* β-cristobalite SiO2 in I-42d: rigid-ion Morse (force field) (remark: doubtful) energy relative to the rutile phase -184.9 meV/atom
* GeO2 in I41/amd: rigid-ion Morse (force field) energy relative to the rutile phase 30.57 meV/atom